LDA gives Cu3Au-type Au₃Pd an average volume per atom of 16 Å3/atom.